DFT results

Calculations on Al-site Tc (Tc_{Al}) in w-AlN (charge +1, spin 1/2, about Cs symmetry, nucleus: Al with 4 N at 1.86 to 1.92 Å, 3.14 Å from the atom with the most spin, mean of 2 alike) with PBEsol on HSE06 geometries (remark: the isotropic part lacks core polarization) yield an isotropic ²⁷Al HFCC of 6.27 MHz and a ²⁷Al anisotropic hyperfine constant b (A∥ = a + 2b) of 1.20 MHz.
Calculations on Y on Al's site next to Y on Al's site in alpha-Al2O3 [R-3c] (charge +1, spin 1/2, about C1 symmetry, nucleus: Al with 6 O at 1.85 to 1.97 Å, 1.88 Å from the atom with the most spin) with r2SCAN on HSE06 geometries (remark: the isotropic part lacks core polarization) yield an isotropic ²⁷Al HFCC of -13.4 MHz and a ²⁷Al anisotropic hyperfine constant b (A∥ = a + 2b) of 0.63 MHz.